DFT results

We ran PET-MAD-S 1.6 (machine-learned potential) on Zn5SSe4 in #82 and found that its ΔE_f is -0.9 eV atom⁻¹.

We ran r²SCAN+rVV10 on a sheet of NbFeS5 in #11 (1 layer thick) and found that its ΔE_f is -0.7 eV atom⁻¹.

When WInO4 in #164 is calculated with PBEsol, the ΔE_f is -1.9 eV atom⁻¹.

We ran SCAN+rVV10 on Ag12In3Au in #229 (remark: doubtful: it includes the strain energy of another functional's geometry) and found that its ΔE_f is 0.0 eV atom⁻¹.

We ran rMS-RPBEl on Zr2Ta3Si4 in #14 (remark: doubtful: it includes the strain energy of another functional's geometry) and found that its ΔE_f is -0.8 eV atom⁻¹.

We ran r²SCAN on La2Zn6Ge3 in P-62m and found that its ΔE_f is -0.5 eV atom⁻¹.

When FeCo3 in #139 is calculated with HSE06 (remark: doubtful: it includes the strain energy of another functional's geometry), the ΔE_f is -0.1 eV atom⁻¹.

We ran TM on Ti2Cr in #139 (remark: doubtful: it includes the strain energy of another functional's geometry) and found that its ΔE_f is 0.1 eV atom⁻¹.